Computed values

NbMo2TaS8 (space group P-6m2) / LDA / heat of formation: -1.33 eV/atom
Mo3Nb (space group Pm-3m, #221) / PBE / heat of formation: 0.42 eV/atom
Cu2SnAg (space group P-6m2) / PBE / heat of formation: 0.17 eV/atom
SiSb (space group Fm-3m, #225) / r²SCAN (remark: doubtful: it includes the strain energy of another functional's geometry) / heat of formation: 0.35 eV/atom
Ba3RhNbO7 (space group I4mm) / MACE-MPA-0 (machine-learned potential) / heat of formation: -2.48 eV/atom
Zn3STe2 (space group P-3m1, #164) / WC / heat of formation: -0.25 eV/atom
Cd4HgTe5 (space group I-4, #82) / r²SCAN / heat of formation: -0.49 eV/atom
Zn3Cu2Eu (space group Pnma, #62) / PBE+U / heat of formation: -0.20 eV/atom